* Al2MgTe4 in No. 38: r²SCAN+rVV10 volumetric mass density 4.33 g/cm³, decomposition energy ΔE_d (compound minus competing phases) 51 meV atom⁻¹, cohesive energy 3.40 eV per atom
* N2Zr3 in No. 167: r2SCAN meta-GGA net magnetization 0.00 Bohr magnetons per atom
* Ba4Bi2O12TaY in No. 146: r2SCAN meta-GGA ΔH_f -2.73 eV per atom
* ordered ScSe0.75S0.25 in No. 221: r²SCAN+rVV10 volume per atom 19.5 Å^3/atom